a V_O + SH complex near the a-Al2O3/a-InGaZnO4 interface (0.6 Å into the amorphous Al2O3 from interface 1) was studied in HSE06 (remark: one site in one model; the glass itself may hold the carrier; the passivant doesn't stay bonded at the defect; includes a wider rearrangement of the stack; this method missed its lab check), where its ε(+3/+1) − E_VBM, a-InGaZnO4 equals 1.73 eV. Within HISS, an O vacancy with added N near the interface of amorphous SiO2 on amorphous InGaZnO4 (6.4 Å into the amorphous InGaZnO4 from interface 1) (remark: one site in one model; a metastable level in HSE06; the glass itself may hold the carrier; includes a wider rearrangement of the stack; an unsure charge correction; the same calculation in HSE06 missed its lab check) is found to have an ε(+4/+3) − E_VBM, a-InGaZnO4 of 2.94 eV and an ε(+3/+2) − E_VBM, a-InGaZnO4 of 2.87 eV.